crystal & symmetry & system & theory & remark & result & observed \\
\hline
TiSi3C4 & P3m1 & +1.6% [1-100] uniaxial strain & r²SCAN & - & lattice constant a 3.161 Å; lattice constant c 10.38 Å; density 3.363 g/cm³; mean distance to the nearest neighbour 1.908 Å; shortest distance from C to its first shell of neighbours 1.879 Å; longest distance from C to its first shell of neighbours 2.075 Å & - \\
ordered Sn0.2Ge0.8S0.2Se0.8 & R3m & -2% [0001] uniaxial strain & r²SCAN & - & lattice constant a 3.951 Å; lattice constant c 53.01 Å; density 5.263 g/cm³; mean distance to the nearest neighbour 2.648 Å; shortest distance from Se to its first shell of neighbours 2.639 Å; longest distance from Se to its first shell of neighbours 3.136 Å & - \\
lithium orthotantalate & C2/m & - & r²SCAN & - & lattice constant a 9.821 Å; lattice constant b 3.041 Å; lattice constant c 5.113 Å; density 5.921 g/cm³; mean distance to the nearest neighbour 1.985 Å; β of the conventional cell 102.5 ° & - \\
TaVCu6Zn4 & I4/mmm & - & r²SCAN & - & lattice constant a 3.756 Å; lattice constant c 21.82 Å; density 9.438 g/cm³; mean distance to the nearest neighbour 2.586 Å; shortest distance from Cu to its first shell of neighbours 2.570 Å; longest distance from Cu to its first shell of neighbours 2.696 Å & - \\
BaPdSi3 & Fmm2 & - & GGA-PBEsol & - & lattice constant a 6.182 Å; lattice constant b 6.192 Å; lattice constant c 10.07 Å; density 5.652 g/cm³; mean distance to the nearest neighbour 2.639 Å; mean distance from Si to its 4 nearest neighbours 2.535 Å & - \\
4H-ZnS & P63mc & +2.4% uniaxial strain along [11-20] & r²SCAN & - & lattice constant a 3.804 Å; lattice constant c 12.41 Å; density 4.094 g/cm³; mean distance to the nearest neighbour 2.335 Å; shortest distance from S to its first shell of neighbours 2.335 Å; longest distance from S to its first shell of neighbours 2.348 Å & unstrained ZnS (4H, P63mc): a = 3.81, c = 12.46 Å; unstrained ZnS (wurtzite, P63mc): density 4.09 g/cm³ (natural mineral) \\
Ca8LiPd3 & P422 & - & r²SCAN & doubtful: the k-mesh, or the interpolation on it, may be too coarse & lattice constant a 7.273 Å; lattice constant c 6.623 Å & - \\
NaTaSe2 & P-6m2 & - & r²SCAN & - & lattice constant a 3.535 Å; lattice constant c 7.512 Å; density 7.392 g/cm³; mean distance to the nearest neighbour 2.700 Å & - \\
ordered SnS1.5Te0.5 & P-3m1 & (0001) in-plane biaxial strain of +1% & r2SCAN+D3(BJ) & - & lattice constant a 7.613 Å; lattice constant c 6.204 Å; density 4.918 g/cm³; mean distance to the nearest neighbour 2.655 Å; shortest distance from S to its first shell of neighbours 2.611 Å; longest distance from S to its first shell of neighbours 2.613 Å & - \\
ordered Cd0.25Zn0.75Te0.25Se0.75 & Pm & - & HSE & - & lattice constant a 5.919 Å; lattice constant b 4.184 Å; lattice constant c 8.376 Å; density 5.388 g/cm³; mean distance to the nearest neighbour 2.522 Å; β of the conventional cell 90.19 ° & - \\
3R-YCuO2 & - & - & r²SCAN & - & lattice constant a 3.533 Å; lattice constant c 17.00 Å; density 5.001 g/cm³; mean distance to the nearest neighbour 1.927 Å; shortest distance from Y to its first shell of neighbours 2.283 Å; longest distance from Y to its first shell of neighbours 2.283 Å & a = 3.533, c = 17.136 Å (delafossite) \\
AgCdInSe3 & Cm & - & r²SCAN & - & lattice constant a 14.29 Å; lattice constant b 4.288 Å; lattice constant c 6.158 Å; density 5.577 g/cm³; mean distance to the nearest neighbour 2.603 Å; β of the conventional cell 115.5 ° & - \\
Rb2Ag2HfS4 & C222 & - & HSE & - & lattice constant a 6.142 Å; lattice constant b 13.63 Å; lattice constant c 6.114 Å; density 4.500 g/cm³; mean distance to the nearest neighbour 2.695 Å & - \\
CdZn4S4Se & I-4m2 & - & r²SCAN & - & lattice constant a 3.905 Å; lattice constant c 27.88 Å; density 4.539 g/cm³; mean distance to the nearest neighbour 2.374 Å & - \\
Al2InGa2As5 & Cm & - & HSE & - & lattice constant a 21.19 Å; lattice constant b 4.074 Å; lattice constant c 5.765 Å; density 4.735 g/cm³; mean distance to the nearest neighbour 2.474 Å; β of the conventional cell 105.8 ° & - \\
AlB2P3 & P3m1 & at 4 GPa & r²SCAN & - & lattice constant a 3.371 Å; lattice constant c 8.546 Å; density 2.794 g/cm³; mean distance to the nearest neighbour 2.013 Å; shortest distance from P to its first shell of neighbours 1.952 Å; longest distance from P to its first shell of neighbours 2.042 Å & - \\
Ge3Sn6C & R3m & at 6 GPa & r²SCAN & - & lattice constant a 4.115 Å; lattice constant c 51.51 Å; density 6.214 g/cm³; mean distance to the nearest neighbour 2.441 Å; shortest distance from C to its first shell of neighbours 2.155 Å; longest distance from C to its first shell of neighbours 2.155 Å & - \\
ordered Mg0.5Zn0.5O & P4/nmm & - & r²SCAN & - & lattice constant a 2.999 Å; lattice constant c 8.474 Å; density 5.303 g/cm³; mean distance to the nearest neighbour 2.101 Å; shortest distance from O to its first shell of neighbours 2.094 Å; longest distance from O to its first shell of neighbours 2.144 Å & - \\
Sc2SSe2 & Immm & - & r²SCAN & - & lattice constant a 3.738 Å; lattice constant b 5.403 Å; lattice constant c 11.53 Å; density 3.994 g/cm³; mean distance to the nearest neighbour 2.633 Å; shortest distance from Sc to its first shell of neighbours 2.603 Å & - \\
FeIr3 & R-3m & - & r²SCAN & - & lattice constant a 5.390 Å; lattice constant c 6.598 Å; density 18.98 g/cm³; mean distance to the nearest neighbour 2.694 Å; mean distance from Fe to its 12 nearest neighbours 2.695 Å & FeIr3 (chengdeite, Pm-3m): density 19.3 g/cm³ (X-ray density) \\
La2CdO2 & Fmmm & - & r²SCAN & - & lattice constant a 5.926 Å; lattice constant b 5.929 Å; lattice constant c 13.02 Å; density 6.133 g/cm³; mean distance to the nearest neighbour 2.642 Å; mean distance from Cd to its 22 nearest neighbours 3.890 Å & - \\
MgThN2 & Pmmn & - & HSE & - & lattice constant a 3.677 Å; lattice constant b 4.305 Å; lattice constant c 7.940 Å; density 7.513 g/cm³; mean distance to the nearest neighbour 2.256 Å; mean distance from Mg to its 4 nearest neighbours 2.224 Å & - \\
Li3BrCl2 & Imm2 & - & r²SCAN & - & lattice constant a 3.962 Å; lattice constant b 11.89 Å; lattice constant c 5.573 Å; density 2.171 g/cm³; mean distance to the nearest neighbour 2.393 Å; mean distance from Cl to its 4 nearest neighbours 2.377 Å & - \\
BeZnGe2P2As2 & P1 & - & HSE & - & lattice constant a 5.427 Å; lattice constant b 5.428 Å; lattice constant c 6.619 Å; density 4.498 g/cm³; mean distance to the nearest neighbour 2.269 Å & - \\